When monoclinic Ba2Ag2F7 (C2/m, #12) is calculated with r2SCAN meta-GGA, the Ag atomic magnetic moment μ(Ag) is 0.31 Bohr magnetons.

When orthorhombic Fe5Pt (Cmmm, #65) is calculated with r2SCAN meta-GGA, the Pt atomic magnetic moment μ(Pt) is 0.58 Bohr magnetons.

We ran r2SCAN+U on orthorhombic vanadium(III) oxyfluoride (Pnma, #62) and found that its V atomic magnetic moment μ(V) is 1.60 Bohr magnetons.

When monoclinic Co2Zn (C2/m, #12) is calculated with r2SCAN meta-GGA, the Zn atomic magnetic moment μ(Zn) is -0.05 Bohr magnetons.

When RbCrSe2 (R3m) is calculated with r2SCAN meta-GGA, the Cr atomic magnetic moment μ(Cr) is 3.01 Bohr magnetons.

When monoclinic K2PuCl4F2 (C2/m, #12) is calculated with r2SCAN+rVV10, the Pu atomic magnetic moment μ(Pu) is 3.46 Bohr magnetons.

We ran r2SCAN meta-GGA on tetragonal MgMnAu2 (P4/mmm, #123) and found that its Mn atomic magnetic moment μ(Mn) is 4.23 Bohr magnetons and its Au atomic magnetic moment μ(Au) is 0.05 Bohr magnetons.

We ran r2SCAN meta-GGA on Na3Ca2TcO6 (C2/m) and found that its Tc atomic magnetic moment μ(Tc) is 1.12 Bohr magnetons.

We ran r2SCAN meta-GGA on orthorhombic CrNi5Rh2 (Pbam, #55) and found that its Cr atomic magnetic moment μ(Cr) is -2.53 Bohr magnetons and its Rh atomic magnetic moment μ(Rh) is 0.53 Bohr magnetons.

When tetragonal Co8Al (I4/mmm, #139) is calculated with r2SCAN meta-GGA, the Al atomic magnetic moment μ(Al) is -0.09 Bohr magnetons.

We ran r2SCAN+rVV10 on monoclinic CsReBr6 (C2/c, #15) and found that its Re atomic magnetic moment μ(Re) is 1.42 Bohr magnetons.

When rhombohedral Ca2Rh3Ir (R-3m, #166) is calculated with r2SCAN meta-GGA, the Rh atomic magnetic moment μ(Rh) is 0.17 Bohr magnetons and the Ir atomic magnetic moment μ(Ir) is 0.28 Bohr magnetons.

We ran r2SCAN+rVV10 on tetragonal NaPuCl4 (P4/mmm, #123) and found that its Pu atomic magnetic moment μ(Pu) is 4.79 Bohr magnetons.

We ran r2SCAN meta-GGA on hexagonal Ni6RhIr (P-6m2, #187) and found that its Rh atomic magnetic moment μ(Rh) is 0.99 Bohr magnetons and its Ir atomic magnetic moment μ(Ir) is 0.84 Bohr magnetons.

When trigonal NaCoIO6 (P312, #149) is calculated with r2SCAN meta-GGA, the Co atomic magnetic moment μ(Co) is 0.74 Bohr magnetons.

When cubic Y12MgNi6 (Im-3, #204) is calculated with r2SCAN meta-GGA, the Ni atomic magnetic moment μ(Ni) is 0.06 Bohr magnetons.

When monoclinic V2WI12 (C2/m, #12) is calculated with r2SCAN+U+rVV10, the V atomic magnetic moment μ(V) is 2.02 Bohr magnetons and the W atomic magnetic moment μ(W) is 1.54 Bohr magnetons.

When Ti2NbMn3 (P4/mmm) is calculated with r2SCAN meta-GGA, the Ti atomic magnetic moment μ(Ti) is -0.57 Bohr magnetons and the Nb atomic magnetic moment μ(Nb) is -0.24 Bohr magnetons.

We ran r2SCAN meta-GGA on Ni3PdCu (C2/m) and found that its Pd atomic magnetic moment μ(Pd) is 0.17 Bohr magnetons.

When cubic Fr2LiPuBr6 (Fm-3m, #225) is calculated with r2SCAN+rVV10, the Pu atomic magnetic moment μ(Pu) is 4.78 Bohr magnetons.

When monoclinic Na5EuTaP4 (Cc, #9) is calculated with r2SCAN meta-GGA, the Eu atomic magnetic moment μ(Eu) is 6.79 Bohr magnetons and the Ta atomic magnetic moment μ(Ta) is 0.04 Bohr magnetons.

When tetragonal YSc2AgN (P4/mmm, #123) is calculated with r2SCAN meta-GGA, the Y atomic magnetic moment μ(Y) is 0.08 Bohr magnetons, the Sc atomic magnetic moment μ(Sc) is 0.12 Bohr magnetons and the Ag atomic magnetic moment μ(Ag) is 0.07 Bohr magnetons.

We ran r2SCAN meta-GGA on Ni2PtCu (I4/mmm) and found that its Ni atomic magnetic moment μ(Ni) is 0.77 Bohr magnetons and its Pt atomic magnetic moment μ(Pt) is 0.30 Bohr magnetons.

When Fe6GaGe (P4/mmm) is calculated with r2SCAN meta-GGA, the Ga atomic magnetic moment μ(Ga) is -0.09 Bohr magnetons and the Ge atomic magnetic moment μ(Ge) is -0.07 Bohr magnetons.